gas-phase dissociative electron attachment e⁻ + Ru(allyl)(CO)2 → Ru(CO)2 + allyl⁻; B2GP-PLYP-D3(BJ)//ωB97X-D3(BJ) (remark: not checked against measurements); thermochemical threshold energy at 0 K: 2.63 eV
the gas-phase dissociative ionization e⁻ + C2F6 → C2F5 + F⁺ + 2 e⁻, parent molecule: hexafluoroethane; ωB97M-V//ωB97X-D3(BJ); thermochemical threshold energy at 0 K: 22.81 eV
H⁺ fragment ion production via e⁻ + FeH(CO) → Fe(CO) + H⁺ + 2e⁻ in the gas phase; B2GP-PLYP-D3(BJ)//ωB97X-D3(BJ) (remark: not checked against measurements; spin-contaminated; a ground state's spin is unsure); thermochemical threshold energy at 0 K: 16.72 eV
the gas-phase dissociative electron attachment e⁻ + HNEt2 → NEt2 + H⁻, parent molecule: diethylamine; r²SCAN-D4//ωB97X-D3(BJ) (remark: not checked against measurements); thermochemical threshold energy at 0 K: 3.02 eV
the gas-phase dissociative ionization e⁻ + TaClBr2 → TaBr2 + Cl⁺ + 2 e⁻; B2GP-PLYP-D3(BJ)//ωB97X-D3(BJ) (remark: not checked against measurements; a ground state's spin is unsure); thermochemical threshold energy at 0 K: 17.65 eV
electron-attachment-induced dissociation of gaseous SeF into F⁻ and a neutral selenium atom; PBE0-D3(BJ)//ωB97X-D3(BJ) (remark: not checked against measurements); thermochemical threshold energy at 0 K: 0.17 eV
electron-induced heterolytic dissociation SeH(SiH$_3$) → SeH⁻ + SiH$_3$⁺ in the gas phase; CCSD(T)//ωB97X-D3(BJ) (remark: not checked against measurements); thermochemical threshold energy at 0 K: 9.15 eV
the gas-phase dissociative electron attachment e⁻ + AlF3(NHMe2) → AlF2(NHMe2) + F⁻; B2GP-PLYP-D3(BJ)//ωB97X-D3(BJ) (remark: not checked against measurements); thermochemical threshold energy at 0 K: 3.81 eV
gas-phase dissociative electron attachment e⁻ + YH(vinyl)2 → YH(vinyl) + C2H3⁻; ωB97M-V//ωB97X-D3(BJ) (remark: not checked against measurements); thermochemical threshold energy at 0 K: 2.93 eV
the gas-phase dissociative ionization e⁻ + SiH → Si + H⁺ + 2 e⁻; CCSD(T)//ωB97X-D3(BJ) (remark: not checked against measurements); thermochemical threshold energy at 0 K: 16.65 eV
Cl-atom loss on electron ionization of gaseous CoCl$_2$Br (products: CoClBr⁺ + Cl + 2 e⁻); CCSD(T)//ωB97X-D3(BJ) (remark: not checked against measurements; some of this molecule's thresholds have a large triples correction); thermochemical threshold energy at 0 K: 12.39 eV
gas-phase dissociative electron attachment e⁻ + AlH(OiPr) → Al(OiPr) + H⁻; ωB97M-V//ωB97X-D3(BJ) (remark: not checked against measurements); thermochemical threshold energy at 0 K: 0.52 eV